Simulation summary

compound & space group & functional & difference between the lowest direct and fundamental band gaps (E$_{dir}$ − E$_{g}$) in DD-r2SCANH [eV] \\
\hline
triclinic SrSi$_{7}$P$_{10}$ & P1 & DD-r2SCANH with spin-orbit coupling & 0.12 \\
orthorhombic Al$_{5}$Sb$_{3}$Te$_{3}$ & Pmm2 & DD-r2SCANH with spin-orbit coupling & 0.05 \\
monoclinic Al$_{2}$Se$_{2}$S & Cc & DD-r2SCANH with spin-orbit coupling & 0.00 \\
tetragonal Al$_{2}$TeSe$_{2}$ & I4$_{1}$md & DD-r2SCANH with spin-orbit coupling & 0.09 \\
cubic Cu$_{3}$TaTe$_{4}$ & P$\bar{4}$3m & DD-r2SCANH with spin-orbit coupling & 0.63 \\
monoclinic ZnBeGe$_{2}$N$_{4}$ & Pc & DD-r2SCANH with spin-orbit coupling & 0.00 \\
tetragonal NaCuO & I4/mmm & DD-r2SCANH with spin-orbit coupling & 0.18 \\
Ag4Hg3Sn2Se9 & P1 & DD-r2SCANH with spin-orbit coupling & 0.00 \\